Calculated properties

We ran RPBE//r2SCAN+rVV10 on a neutral S atom on Si's site in H/Si(110) (1.25 nm² supercell) (remark: r2SCAN+rVV10 missed its lab check) and found that its segregation energy from the sixth atomic layer to the second atomic layer, negative if favourable is 0.16 eV, its segregation energy from the 6th to the 3rd atomic layer, negative if favorable is 0.07 eV, its energy of the atom in the fourth layer relative to the sixth layer is 0.00 eV and its segregation energy from the sixth atomic layer to the top atomic layer, with that site's H gone to the gas as ½ H2 (negative if favourable) is -1.24 eV.